DFT results

Crystal, Space group, Case, Theory, Remark, Result, observed
CaMgTe₂, #156, "biaxial ε_∥ = +2.4%, (0001) plane", GGA-PBEsol, -, static dielectric constant ε_0 8, -
β-cobalt, -, -, GGA-PBEsol, -, total magnetic moment per atom 1.7 μB/atom, "saturation moment per atom = 1.74 μB (fcc, saturation magnetization)"
epsilon-FeSi-type nickel monosilicide, -, uniaxially strained by +2.4% along [001], r2SCAN meta-GGA, -, density of states within about 0.2 eV of the Fermi energy 0.296 states/eV per atom, -
rock-salt HfN, Fm-3m, -, GGA-PBE, doubtful; without LO-TO splitting, maximum zone-center phonon frequency (no LO-TO splitting) 490 cm⁻¹, -
BaSrHfNbO₆, #47, -, GGA-PBE, -, heat of formation -3.1 eV atom⁻¹, -
Pt₂BeGa, #225, -, GGA-PBEsol, doubtful: the cell is unstable against strain in DFT, elastic stiffness c11 154.6 GPa; elastic stiffness c12 243.4 GPa; elastic stiffness c44 52.00 GPa, -
TiTa₂NbAl₁₂, #47, sheared by +2.25% between the [010] and [001] axes, GGA-PBE, -, mean nearest-neighbour (NN) spacing 2.718 Å; d_min(Ti–first shell) 2.707 Å; longest Ti–X distance (X = first-shell neighbor) 2.921 Å, -
IrPtGe2, Pmn21, -1.6% biaxial strain in the (001) plane, GGA-PBEsol, -, density of states within about 0.2 eV of the Fermi energy 0.145 states/eV per atom; E_strain 8.272 meV atom⁻¹; average in-plane stress (tensile positive) -5.245 GPa, -
Pb₂TiSnO₆, #25, -, GGA-PBE, doubtful: it includes the strain energy of another functional's geometry, heat of formation -1.9 eV atom⁻¹, -
LiCaHGeO₄, #4, -, PBE0@PBE, -, theoretical minimum vertical band gap 6.778 eV, -
Ag₂InScO₄, #164, "biaxial ε_∥ = +2%, (0001) plane", GGA-PBEsol, -, mean atomic volume 14 Å³/atom, -
MgCdZn₂S₄, #6, "biaxial ε_∥ = +3%, (001) plane", PET-MAD-S 1.6 (machine-learned potential), -, mean atomic volume 22 Å³/atom, -
CaSrSn2O6, Fm-3m, -, MACE-MPA-0+D3(BJ) (machine-learned potential), -, heat of formation -2.4 eV atom⁻¹, -
Cs₂KInI₆, #225, "under biaxial strain of +2.4% in the (001) plane, other dimensions fixed", GGA-PBEsol, -, conduction-band effective mass 0.33 m_0, -
NiAl3, R-3m, -0.75% biaxial strain in the (0001) plane, GGA-PBEsol, -, mean atomic volume 14 Å³/atom, -
Ge3Si3N8, P-6, -, GGA-PBEsol, -, heat of formation -0.7 eV atom⁻¹, -